First-principles data

We ran HSE on orthorhombic NaRbO2 [Imm2] and found that its computed VBM–CBM gap is 3.33 eV.
We ran HSE03+SOC on trigonal HfTi2S6 [P-31m] and found that its computed VBM–CBM gap is 0.82 eV.